First-principles data

At the r²SCAN+rVV10 level, tetragonal Li2Sn5 (#127) (wavelength: 633, thickness: 10) shows a smallest principal plasma frequency ħω_p of 7.68 eV, a R at 633 nm of 87 %, a localized surface plasmon resonance quality factor −ε1/ε2 at 633 nm of 1.95, a perceptual lightness L* of 95, a CIE a* of -1 and a yellowness (b*) of 0.00.
According to DFT (PBEsol), cubic ZrTc2Sn (#225) has an electron-phonon-coupling-weighted log-average phonon energy of 14.7 meV, a λL (clean limit) of 50 nm, a superconducting coherence length in the clean limit of 163 nm, a Fermi-surface variation of the superconducting energy gap Δ of 63 % and a λ⟨ω²⟩ of 158 meV².